Within r²SCAN, tetragonal PbPd$_{2}$Y$_{2}$ (P4/mbm) is found to have a bulk modulus of 90 GPa.
Within r2SCAN+rVV10, monoclinic KTl$_{3}$CO$_{3}$Cl$_{2}$ (Pm) is found to have a net magnetic moment μ of 0.0 μB/atom.
Within r²SCAN, cubic UCdBa$_{2}$O$_{6}$ (Fm$\bar{3}$m) is found to have a heat of formation of -3.0 eV per atom.
trigonal Pb$_{2}$IF$_{3}$ (P$\bar{3}$m1) was studied in PBE, where its heat of formation equals -1.9 eV per atom.
tetragonal PdRhMnAs (P4/nmm) was studied in r²SCAN, where its maximum atomic magnetic moment μ$_{max}$ equals 4.04 Bohr magnetons, its J$_{s}$ equals 0.85 T, its magnitude of the spin polarisation P at the Fermi energy equals 49 % and its min(E$_{non}$-FM) − E$_{FM}$ equals 45 meV per magnetic atom.
Within r2SCAN+U, monoclinic CrScF$_{5}$ (C2/c) is found to have a theoretical density of 3.36 g cm⁻³ and an E$_{compound}$ − E$_{competing}$ phases of 31 meV per atom.
tetragonal SmLiO$_{2}$ (P4/mmm) was studied in HSE06 (remark: 4f levels left out), where its calculated direct band gap equals 2.35 eV.
Within r²SCAN, Zr2Mo3Al (P63/mmc) is found to have a net magnetic moment μ of 0.0 μB/atom.
RbMoS2 (C2/c) was studied in r2SCAN+rVV10, where its V/N equals 27 Å³ per atom.
Within r²SCAN, orthorhombic SnPbCs$_{2}$ (Pmmn) is found to have an E$_{compound}$ − E$_{competing}$ phases of 17 meV per atom.
tetragonal IrCa$_{2}$H$_{5}$ (I4mm) was studied in r²SCAN, where its theoretical density equals 4.90 g cm⁻³, its E$_{compound}$ − E$_{competing}$ phases equals -69 meV per atom and its cohesive energy per atom equals 3.59 eV per atom. Experiment gives IrCa2H5 (fluorite-type metal lattice, Fm-3m) a density of 4.8 g/cm³.
hexagonal MnS$_{3}$ (P6$_{3}$/mcm) was studied in PBE, where its heat of formation equals -0.3 eV per atom.
Within r2SCAN+rVV10, orthorhombic MnLiP (Fddd) is found to have a maximum atomic magnetic moment μ$_{max}$ of 3.82 Bohr magnetons, a J$_{s}$ of 0.00 T and a min(E$_{non}$-FM) − E$_{FM}$ of -485 meV per magnetic atom.
B2 LuIr (Pm-3m) was studied in PBE, where its theoretical density equals 16.08 g cm⁻³, its E$_{compound}$ − E$_{competing}$ phases equals -75 meV per atom, its cohesive energy per atom equals 6.65 eV per atom and its total DOS at the Fermi energy equals 0.36 per eV per atom.
triclinic Hf$_{7}$O$_{8}$N$_{4}$ (P1) was studied in r2SCAN+rVV10, where its theoretical density equals 10.58 g cm⁻³ and its E$_{compound}$ − E$_{competing}$ phases equals 28 meV per atom.
Within PBE, HoN (Fm-3m) is found to have a theoretical density of 10.25 g cm⁻³ and an E$_{compound}$ − E$_{competing}$ phases of -1322 meV per atom. Measurements on it find a density of 10.19 g/cm³ (X-ray density).